{"compound": "Si3GeSn2", "space_group": "Imm2", "system": "(100) face, hydrogen-terminated film, 6.2 Å thick", "method": "PBEsol", "ionisation energy [eV]": 4.59}